First-principles data

compound; space group; case; functional; remark; result
Sc2S3; P-1; Sc vacancy, site 2i at 0.33 0.75 0.75, in the growth that favours it most; r2SCAN with HSE06 band edges; further charges may be stable; formation energy with the Fermi level at midgap 1.29 eV
YIn3S6; P2_1/m; N-for-S substitution, 2e Wyckoff site, (x, y, z) = (0.96, 0.25, 0.1); r2SCAN with HSE06 band edges; -; "number of unpaired electrons in the +3 charge state 0.00; number of unpaired electrons in the +2 charge state 1; number of unpaired electrons in the +1 charge state 0.00; number of unpaired electrons in the -1 charge state 0.00"
Li2SnSe3; Cc; Sb on Sn's site; r2SCAN+rVV10 with HSE06 band edges; -; "number of unpaired electrons in the +1 charge state 0.00; number of unpaired electrons in the 0 charge state 1; number of unpaired electrons in the -1 charge state 0.00"
4H-SiC; -; pair made of a B-for-C substitution and a Mg-for-Si substitution; r2SCAN meta-GGA; B_C–Mg_Si can rearrange into a lower defect; "ε(-1/-2) − Ev 1.44 eV; ε(-2/-3) − Ev 2.68 eV"
w-AlN; -; pair made of a Zn-for-Al substitution and an Al-site vacancy; HSE06 hybrid DFT; "Zn_Al–v_Al(+1) can rearrange into a lower defect; Zn_Al–v_Al can rearrange into a lower defect; v_Al can rearrange into a lower defect"; association energy for p-type limit, EF = Ev (> 0 is attractive) 0.04 eV
orthorhombic PbCl2; -; (100) surface plane, Cl-terminated, with Cl and Pb beneath; r2SCAN+rVV10; -; shift of the outer Cl atoms toward the vacuum, relative to the slab midplane -0.29 Å
MgSn2O5; Cmcm; Al on Mg's site, in the growth that favours it most; r2SCAN with HSE06 band edges; -; "defect formation energy ΔHD,q (q = +1, EF = EV) -2.36 eV; defect formation energy ΔHD,q (q = 0, EF = EV) 1.19 eV"
Ag2Cu2TeO6; C2/m; (110) surface plane, Cu-terminated, with 2 O beneath; r2SCAN meta-GGA; -; shift of the outer Cu atoms toward the vacuum, relative to the slab midplane -0.28 Å
9R-CsNiF3; -; (10-11) surface plane, terminated by a half layer of CsF, with Cs beneath, from the bulk band edges; r2SCAN+U; -; ionization energy 6.10 eV
2H-WSe2; -; Na-for-W substitution; r2SCAN+rVV10 with HSE06 band edges; -; "ZPL position for hole capture by a center of charge -2 0.91 eV; Franck–Condon relaxation energy on hole trapping by the -2 charge state 0.06 eV; Eem (radiative h⁺ capture, initial charge -2) 0.85 eV; luminescence band width at 300 K for capture of a hole by the defect with charge -2 0.13 eV"
Sc5HfN4; C2/m; (001) surface plane, Sc-terminated, with N and Sc beneath; r2SCAN meta-GGA; -; electron work function 3.63 eV
Cu2C3S3; P-1; (111) surface plane, Cu-terminated, with Cu2C6S6 beneath; r2SCAN meta-GGA; -; shift of the outer Cu atoms toward the vacuum, relative to the slab midplane -0.67 Å
YBr2Cl; C2/m; -; r2SCAN+rVV10; -; "E_exfol 9.2 meV/Å²; E_exfol/atom 49 meV/atom; exfoliation energy E_exf referenced to a more stable stacking sequence 9.5 meV/Å²; monolayer ionization energy 7.96 eV"
MgCdSe2; P-4m2; (112) surface, ending in MgCdSe2 over MgCdSe2, from the bulk band edges; HSE06 hybrid DFT; -; CBM depth below vacuum 4.07 eV
CaCuO2; P4/mmm; (001) surface plane, terminated by a half layer of CuO2, with Ca beneath, from the bulk band edges; r2SCAN meta-GGA; -; ionization energy 5.67 eV
CaAlTaO5; C2/c; Al on Ca's site, in the growth that favours it most; r2SCAN with HSE06 band edges; -; formation energy with the Fermi level at midgap 0.78 eV